Computed values

Task: estimate the DFT (r2SCAN) result for Nb5Fe in Cmmm.
Answer: density 8.661 g/cm³, mean distance to the nearest neighbour 2.749 Å, lattice constant a 4.515 Å, lattice constant b 9.779 Å, lattice constant c 4.519 Å and mean distance from the Nb site to its first shell of neighbours 2.948 Å

Task: estimate the DFT-PBEsol result for CsRbSr2P2 in P4mm (remark: without LO-TO splitting).
Answer: highest zone-center phonon frequency 199 cm⁻¹

Q: What does DFT (r2SCAN) give for ordered PdAl0.75Ga0.25 in No. 229?
A: The density of states within about 0.4 eV of the Fermi level is 0.292 states/eV per atom, the highest zone-centre vibration of the computed cell is 277.3 cm⁻¹ and the energy of mixing from PdAl and PdGa in the Pm-3m structure is 3.112 meV/atom.

Q: What does hybrid DFT (HSE06) give for Ca8N2Sb2TeSe in Amm2?
A: The formation energy is -1.35 eV per atom.

Task: estimate the hybrid DFT (HSE06) result for Ga7P3As2Sb2 in No. 160.
Answer: calculated band gap 0.29 eV

Q: What does HLE17 give for the chromium aluminum boride Cr2AlB in No. 194 (uniaxial ε_[11-20] = +1.6%, ε⊥ = 0)?
A: The calculated band gap is 0.00 eV.

Q: What does DFT-PBEsol give for ZnFeP2O7 in No. 1?
A: The bulk modulus is 81 GPa.

Q: What does DFT (r2SCAN) give for the tin mercury zinc telluride SnHg2ZnTe4 in No. 25?
A: The density is 6.369 g/cm³, the mean distance to the nearest neighbour is 2.768 Å, the lattice constant a is 4.527 Å, the lattice constant b is 10.15 Å, the lattice constant c is 6.219 Å and the mean distance from the Sn site to its 4 nearest neighbours is 3.093 Å.